Calculated properties

D019 Al3Y(0001) under a thin melt-quenched SiO2 layer (layer of 39 atoms per nm², mean of 2 samples, 137 Å² surface cell) was studied in r2SCAN (remark: a learned potential made the layer), where its d_Al-O (mean, added atom–substrate bonds) equals 1.83 Å, its d_Al-Si (mean, added atom–substrate bonds) equals 2.58 Å, its d_Y-O (mean, added atom–substrate bonds) equals 2.34 Å and its d_Y-Si (mean, added atom–substrate bonds) equals 2.97 Å. CH3CH2CHC on the Ru/Si-terminated CsCl-type RuSi(110) surface was studied in r²SCAN+rVV10//rev-vdW-DF2 (remark: the same calculation in rev-vdW-DF2 missed its lab check), where its formation energy w.r.t. CH4(g) + H2(g) equals 3.57 eV.